Calculated properties

compound; space group; case; functional; remark; surface energy [J/m²]
In2Al3P2As3; C2; (100) surface, 18.2 Å film; PET-OMAD-S (machine-learned potential); -; 1.01
cubic Al1 Cu1 Nb1 Ni1(110) slab; F-43m, #216; 4.2 Å slab; GGA-PBEsol; -; 2.04
monoclinic Ga2 Ir1 Sc1(001) slab; P2_1/m, #11; 9.6 Å slab; r2SCAN+SOC; -; 1.25
orthorhombic Cd1 O3 V1(100) slab; Pnma, #62; 21.4 Å slab; BEEF-vdW; doubtful: it includes the strain energy of another functional's geometry; 0.69